DFT results

* Hf3S4Se2, sheet, +1.5% biaxial strain in its plane: HSE06@PBE theoretical lowest direct bandgap 2.196 eV
* Rb2GeS3 (C2/m), +1% biaxial strain in the (100) plane, other dimensions held: PBE0@PBE theoretical lowest direct bandgap 4.113 eV